| Crystal | Symmetry | Functional | Largest screened d-shell local moment in the paramagnetic phase [Bohr magnetons] | Largest instantaneous d-shell moment m_inst [Bohr magnetons] | Mass enhancement m*/m |
|---|---|---|---|---|---|
| Mo2Sn3Si | Fmm2 | PBEsol+DMFT | 0.124 | 1.734 | 1.098 |